crystal; space group; system; theory; remark; result
TiSi₂; Fddd; interstitial Sb (Sbᵢ) diffusion, c > b > a; r2SCAN meta-GGA; not checked against measurements; "migration barrier in all three dimensions 2.18 eV; formation energy of the highest transition state for Sb migration, referenced to bulk Sb 5.46 eV"
an extra Rh atom in amorphous SrTiO3; -; charge +2, Fermi level at mid-gap, mean over cells' lowest sites; PBEsol on r2SCAN geometries; "not checked against measurements; a learned potential made the glass"; "solution energy with bulk rhodium as the reference state 1.89 eV; solution energy relative to a free rhodium atom -4.79 eV"
InGaZnO4; P2/m; Li on Zn's site next to Sn on In's site, with its cations ordered, on the In site with 6 O neighbours at a mean 2.19 Å, net spin 2 μB at charge +2 and 1 μB at charge +1; HSE06 hybrid DFT; "the pair isn't bound at some charges; one charge would lose its carrier to a band; such energies were too low in their lab check"; "photon energy of vertical emission on electron capture at charge +2, if radiative 1.88 eV; optical ionization energy (vertical) for hole detrapping from charge +2 1.14 eV"
amorphous HfF4; -; ligand transfer F* + Ga(CH3)3 → CH3* + GaF(CH3)2, which hands CH3 to a top Hf atom (originally bonded to 6 F), 1.39 nm² cell; r2SCAN+rVV10; one site of one small amorphous model; "Bader charge of the reacting F atom at the transition state -0.75 e; Bader charge of the reacting Hf atom at the transition state 2.81 e; Bader charge of the reacting Ga atom at the transition state 1.46 e; Bader charge of the reacting C atom at the transition state -0.56 e"
Nb3Al; Pm-3n; free-standing 1.02 nm diameter [100] nanowire, 24 atoms per repeat, as Al6Nb18; r2SCAN meta-GGA; "this method missed its lab check on elements' work functions; magnetic here, unlike the bulk, perhaps spuriously"; work function 3.97 eV
Si₂Cl₆ on the Mo/Si-terminated (110) surface of tetragonal MoSi₂; -; -; detailed balance with unit sticking on optB88-vdW//rev-vdW-DF2; the same calculation in rev-vdW-DF2 missed its lab check on binding energies; "log10 k_des (s⁻¹) at 200 °C -4.3; log10 k_des (s⁻¹) at 300 °C -0.6; log10 k_des (s⁻¹) at 400 °C 2.0"
HfSiO4; I41/amd; Ni on Hf's site; HSE06 hybrid DFT; "less sure for a partly filled d or f shell; the host's gap may be too narrow; this method missed its lab check"; "trap level E_t − E_v (+/-) 1.01 eV; trap depth E_c − E_t (+/-) 6.24 eV; trap level E_t − E_v (-/2-) 1.62 eV; trap depth E_c − E_t (-/2-) 5.62 eV; trap level E_t − E_v (2-/3-) 6.57 eV; trap depth E_c − E_t (2-/3-) 0.68 eV"
amorphous In-Ga-Zn-O (In:Ga:Zn = 2:1:1); -; "O atom (of a hydroxyl; neighbours Zn at 2.02 Å (which has 5 O), In at 2.19 Å (6 O), In at 2.56 Å (5 O); H at 0.981 Å; 0.98 Å from the defect) at two interstitial H from a split H2 (charge 0; as one H on metal and a hydroxyl; the metals nearest to either H are In at 1.7 Å, Zn at 2.5 Å, Ga at 2.6 Å, In at 2.6 Å and Ga at 3.0 Å)"; r2SCAN ΔSCF; "a learned potential made the glass; the structure isn't a minimum in HSE06"; oxygen 1s core-level binding energy minus its mean value in the film without defects 1.48 eV